DFT results

an O vacancy near the interface of amorphous HfO2 on amorphous Al2O3, 3.0 Å into the amorphous HfO2 from interface 1, at a site bonded to 3 Hf | hybrid DFT (HSE06) (remark: one site in one model; not converged with the cell's size; a lower structure may be missing; this method missed its lab check) | (+2/0) charge transition level above the VBM of amorphous HfO₂: 4.04 eV | E_CBM(a-HfO₂) − ε(+2/0): 1.51 eV | (+2/0) charge transition level above the VBM of amorphous Al₂O₃: 4.20 eV | E_CBM(a-Al₂O₃) − ε(+2/0): 1.23 eV
an O vacancy near the interface of amorphous HfO2 on amorphous SiO2, 0.8 Å into the amorphous SiO2 from interface 1 | hybrid DFT (HSE06) (remark: one site in one model; one charge is only metastable; this method missed its lab check) | (0/-1) charge transition level above the VBM of amorphous HfO₂: 6.57 eV